DFT results

amorphous In-Zn oxide (In:Zn = 1:5), Zn atom (neighbours O at 1.91, 1.96 and 2.13 Å; H at 1.79 Å; nearest metal Zn at 2.67 Å; 1.79 Å from the defect) at an O vacancy holding one H (charge -1; as H on metal; the missing O was bonded to 1 In and 3 Zn; nearest metals Zn at 1.8 Å, Zn at 2.0 Å, Zn at 2.2 Å, In at 2.7 Å and Zn at 3.0 Å) by r²SCAN ΔSCF (remark: not checked against measurements; a learned potential made the glass; it may ionize in a larger cell; metals trap two of the electrons, and in HSE06 such forms are almost never as stable as charge +1; includes a lasting rearrangement of the glass; without the cell's charged background, about 0.2 eV higher per unit of positive charge) -> core-level Zn 2p binding-energy shift (relative to its element's mean in the defect-free film) 0.52 eV
In-Zn-O in the amorphous phase (In:Zn at. ratio 1:2), Zn atom (neighbours O at 1.95, 1.97, 2.01 and 2.03 Å; nearest metal Zn at 3.06 Å), pristine, quenched model 6 by HSE06 ΔSCF on r²SCAN geometries (remark: not checked against measurements; a learned potential made the glass) -> core-level Zn 2p binding-energy shift (relative to its element's mean in the defect-free film) -0.01 eV
Ga-Zn-O in the amorphous phase (Ga:Zn at. ratio 1:1), Zn atom (with a share of the trapped electrons; neighbours O at 1.96, 2.08 and 2.09 Å; nearest metal Zn at 2.39 Å; 1.78 Å from the defect) at an O vacancy holding one H (charge -1; as H on metal; the missing O was bonded to 1 Ga and 3 Zn; nearest metals Zn at 1.7 Å, Ga at 1.7 Å, Zn at 1.8 Å, Zn at 2.1 Å and Zn at 3.7 Å) by r²SCAN ΔSCF (remark: not checked against measurements; a learned potential made the glass; it may ionize in a larger cell; metals trap two of the electrons; without the cell's charged background, about 0.2 eV higher per unit of positive charge) -> core-level Zn 2p binding-energy shift (relative to its element's mean in the defect-free film) -0.67 eV
In-Zn-O in the amorphous phase (In:Zn at. ratio 1:3), Zn atom (with a share of the trapped electrons; neighbours O at 1.94, 2.02 and 2.04 Å; nearest metal Zn at 2.69 Å; 1.44 Å from the defect) at an O vacancy with one H 3.0 Å away (charge -1; as H on metal; the missing O was bonded to 1 In and 3 Zn; the metals nearest to the vacant site are Zn at 1.4 Å, Zn at 1.5 Å, In at 2.1 Å, Zn at 2.5 Å and Zn at 3.2 Å) by r²SCAN ΔSCF (remark: not checked against measurements; a learned potential made the glass; it may ionize in a larger cell; metals trap two of the electrons, and in HSE06 such forms are almost never as stable as charge +1; without the cell's charged background, about 0.2 eV higher per unit of positive charge) -> core-level Zn 2p binding-energy shift (relative to its element's mean in the defect-free film) -0.01 eV
zinc blende ZnS (F-43m, #216), V_S defect, charge -2, atom: Zn with 1 Zn at 2.41 Å and 3 S at 2.44 to 2.72 Å, 1.9 Å from the defect by PBEsol ΔSCF on r²SCAN geometries (remark: such values missed their lab check, which had only other elements) -> core-level Zn 2p binding-energy shift (relative to the perfect crystal) -1.35 eV
amorphous In-Ga-Zn-O (In:Ga:Zn = 5:1:6), Zn atom (with a share of the trapped electrons; neighbours O at 1.92, 2.04 and 2.36 Å; nearest metal Zn at 2.43 Å; 1.55 Å from the defect) at an O vacancy with one H 2.4 Å away (charge -1; as H on metal; the missing O was bonded to 1 In and 2 Zn; the metals nearest to the vacant site are Zn at 1.5 Å, Zn at 1.6 Å, In at 2.4 Å, Zn at 2.8 Å and Zn at 2.9 Å) by r²SCAN ΔSCF (remark: not checked against measurements; a learned potential made the glass; it may ionize in a larger cell; metals trap two of the electrons, and in HSE06 such forms are almost never as stable as charge +1; without the cell's charged background, about 0.2 eV higher per unit of positive charge) -> core-level Zn 2p binding-energy shift (relative to its element's mean in the defect-free film) -0.04 eV
amorphous Ga-Zn oxide (Ga:Zn = 1:2), Zn atom (neighbours O at 1.90, 1.95 and 2.01 Å; H at 1.66 Å; nearest metal Zn at 2.81 Å; 1.66 Å from the defect) at an O vacancy holding one H (charge -1; as H on metal; the missing O was bonded to 4 Zn; nearest metals Zn at 1.7 Å, Zn at 2.0 Å, Zn at 2.3 Å, Zn at 2.7 Å and Zn at 3.3 Å) by r²SCAN ΔSCF (remark: not checked against measurements; a learned potential made the glass; it may ionize in a larger cell; metals trap two of the electrons, and in HSE06 such forms are almost never as stable as charge +1; includes a lasting rearrangement of the glass; without the cell's charged background, about 0.2 eV higher per unit of positive charge) -> core-level Zn 2p binding-energy shift (relative to its element's mean in the defect-free film) 0.28 eV
amorphous InGaZnO₄, Zn atom (neighbours O at 1.94, 2.01 and 2.04 Å; H at 1.68 Å; nearest metal In at 2.94 Å; 1.68 Å from the defect) at an O vacancy holding one H (charge -1; as H on metal; the missing O was bonded to 3 In and 1 Zn; nearest metals In at 1.7 Å, Zn at 1.7 Å, In at 2.1 Å, In at 2.5 Å and Ga at 3.6 Å) by HSE06 ΔSCF on r²SCAN geometries (remark: not checked against measurements; a learned potential made the glass; it may ionize in a larger cell; metals trap two of the electrons, and in HSE06 such forms are almost never as stable as charge +1; without the cell's charged background, about 0.2 eV higher per unit of positive charge) -> core-level Zn 2p binding-energy shift (relative to its element's mean in the defect-free film) -0.23 eV
Ga-Zn-O in the amorphous phase (Ga:Zn at. ratio 1:5), Zn atom (with a share of the trapped electrons; neighbours O at 1.91, 1.97 and 2.25 Å; nearest metal Zn at 2.49 Å; 4.9 Å from the defect) at interstitial H (charge -1; as a hydroxyl; nearest metals Zn at 2.5 Å, Zn at 2.5 Å, Zn at 2.8 Å, Zn at 2.9 Å and Ga at 3.0 Å) by LAK ΔSCF on r²SCAN geometries (remark: not checked against measurements; a learned potential made the glass; metals trap two of the electrons, and in HSE06 such forms are almost never as stable as charge +1; includes a lasting rearrangement of the glass; without the cell's charged background, about 0.2 eV higher per unit of positive charge) -> core-level Zn 2p binding-energy shift (relative to its element's mean in the defect-free film) 0.20 eV
Ga-Zn-O in the amorphous phase (Ga:Zn at. ratio 2:1), Zn atom (neighbours O at 2.01, 2.07 and 2.21 Å; H at 1.63 and 1.79 Å; nearest metal Ga at 2.95 Å; 1.63 Å from the defect) at an O vacancy holding two H (charge 0; as two H on metals; the missing O was bonded to 2 Ga and 2 Zn; nearest metals Zn at 1.7 Å, Ga at 2.0 Å, Ga at 2.2 Å, Zn at 2.4 Å and Zn at 3.5 Å) by HSE06 ΔSCF on r²SCAN geometries (remark: not checked against measurements; a learned potential made the glass) -> core-level Zn 2p binding-energy shift (relative to its element's mean in the defect-free film) 0.18 eV
amorphous In-Ga-Zn oxide (In:Ga:Zn = 1:1:4), Zn atom (neighbours O at 1.95, 2.00, 2.00 and 2.13 Å; H at 1.86 Å; nearest metal Zn at 2.95 Å; 1.86 Å from the defect) at interstitial H (charge -1; as H on metal; nearest metals Zn at 1.9 Å, In at 1.9 Å, Zn at 2.2 Å, Zn at 2.5 Å and Zn at 3.2 Å) by r²SCAN ΔSCF (remark: not checked against measurements; a learned potential made the glass; usually not the lowest form at this charge; includes a lasting rearrangement of the glass; without the cell's charged background, about 0.2 eV higher per unit of positive charge) -> core-level Zn 2p binding-energy shift (relative to its element's mean in the defect-free film) -0.24 eV
In-Zn-O in the amorphous phase (In:Zn at. ratio 1:1), Zn atom (with a share of the trapped electrons; neighbours O at 1.91, 2.00 and 2.09 Å; nearest metal In at 2.51 Å; 3.61 Å from the defect) at interstitial H (charge -1; as a hydroxyl; nearest metals Zn at 2.5 Å, In at 2.6 Å, In at 2.8 Å, Zn at 2.8 Å and In at 3.5 Å) by HSE06 ΔSCF on r²SCAN geometries (remark: not checked against measurements; a learned potential made the glass; it may ionize in a larger cell; metals trap two of the electrons, and in HSE06 such forms are almost never as stable as charge +1; includes a lasting rearrangement of the glass; without the cell's charged background, about 0.2 eV higher per unit of positive charge) -> core-level Zn 2p binding-energy shift (relative to its element's mean in the defect-free film) -0.11 eV